First-principles data

Calculations on ZrSnS2Se2 in C2 (+1.5% uniaxial strain along [010]) with PBE0@PBE yield a computed smallest direct gap of 2.741 eV.
With DFT (r2SCAN), we obtain for CSiO4 in F-43m a computed smallest direct gap of 6.292 eV.